the gas-phase reaction ScCl3(NH2Me) → ScCl3 + MeNH2 by r2SCAN-D4//PBE0-D3(BJ) (remark: not checked against measurements) -> bond dissociation enthalpy at 298 K 165.3 kJ/mol
gas-phase reaction Hf(OMe)3(OEt) → Hf(OMe)3 + OEt by ωB97M-V//PBE0-D3(BJ) (remark: not checked against measurements) -> bond dissociation enthalpy at 298 K 483.4 kJ/mol, Gibbs energy of reaction at 298 K and 1 bar 421 kJ/mol, Gibbs energy of reaction at 500 K and 1 bar 375 kJ/mol, Gibbs energy of reaction at 700 K and 1 bar 329 kJ/mol